Computed values

Calculations on BeSe2 in Pa-3, #205 with DFT-LDA (remark: doubtful) yield a mean electronic relative permittivity of 13.13 and a long-wavelength refractive index (mean over directions) of 3.624.
Calculations on Ca2CdSe2F2 in P-4m2, #115 with GLLB-SC (remark: doubtful) yield a hole mass (harmonic mean over directions) of 1.000 m_e.
Calculations on kesterite Ag2ZnSiS4 with GGA-PBEsol yield a static permittivity of 9.4.
Calculations on ordered SrCaCdAsSb0.5P0.5 in Cm, #8 with HSE06 hybrid DFT yield a density of 4.678 g/cm³, a mean distance to the nearest neighbour of 2.851 Å, a lattice constant a of 17.19 Å, a lattice constant b of 4.433 Å, a lattice constant c of 7.293 Å and a β of the conventional cell of 90.61 °.
With GGA-PBEsol, we obtain for CuMnAs in P4/nmm, #129 ((001) in-plane biaxial strain of -2%) (remark: not the ground state) a net moment of 0.86 μB/atom.
With GGA-PBEsol, we obtain for LaCuO3 in Ama2, #40 a mean electron mass of 2.75 m_e.
With WC, we obtain for chalcopyrite magnesium silicon phosphide (+1.5% shear, axes [100] and [001]) a calculated smallest direct gap of 1.255 eV. Experiment gives unstrained MgSiP2 (chalcopyrite, I-42d) a band gap of 2.03 eV (298 K, pseudodirect, E perpendicular to c, photoconductivity).
Calculations on rhombohedral Bi2Se3 in R-3m (+1.2% uniaxial strain along [11-20]) with GFN1-xTB (tight binding) yield a lowest optical phonon at the zone centre (negative if imaginary) of 44.28 cm⁻¹.